At the DFT-PBEsol level, BNbO4 [F-43m, #216] (remark: doubtful) shows a hole effective mass (harmonic mean over directions) of 2.066 m_0.

At the LDA+SOC level, K3RbBeSb2 [R3m, #160] shows a hole effective mass (harmonic mean over directions) of 1.755 m_0.